Computed values

Q: What does r2SCAN give for Zr substituting for Pt (10-fold site) in Pt3Ge2 [Cmcm] (1 in 18)?
A: The DOS near E_F (about ±0.4 eV) is 0.360 states/eV per atom.

Task: estimate the HSE06 result for rhombohedral indium gallium aluminum sulfide (InGaAl2S6) [#146].
Answer: theoretical electronic band gap 2.62 eV

Q: What does LDA give for the (010) surface of PtPdSi2 [P21/m] (5.3 Å film)?
A: The DOS near E_F (about ±0.2 eV) is 0.413 states/eV per atom.

Task: estimate the B3LYP result for In substituting for Al in CuZn2AlTe4 [I-42m] (1 in 5).
Answer: theoretical largest gap near E_F 2.098 eV and theoretical electronic gap between occupied and empty levels 2.098 eV

Task: estimate the PBEsol result for orthorhombic Mg2Cd3S4Se [#44] (remark: without LO-TO splitting).
Answer: highest Γ-point phonon frequency 364 cm^-1

Q: What does HSE06 give for Ag4Zn2Sn2S2Te5I [P1] (close pair) (remark: doubtful: it includes the strain energy of another functional's geometry)?
A: The pairwise interaction energy ΔE_int (positive = repulsive) is -0.763 eV.

Task: estimate the PBEsol result for the tetragonal Sr2NiO3Cl (100) surface [#129] (3.8 Å thick film).
Answer: E_surf 0.75 J/m2

Q: What does HSE06 give for Re_Ga in gallium nitride (GaN) (2.78% Re-doped)?
A: The theoretical largest gap near E_F is 2.481 eV, the theoretical electronic gap between occupied and empty levels is 0.655 eV, the total spin magnetic moment of the cell is 0.000 μ_B and the largest atomic spin magnetic moment is 0.002 μ_B.
In the lab, undoped GaN (P63mc) shows a band gap of 3.4 eV (bulk).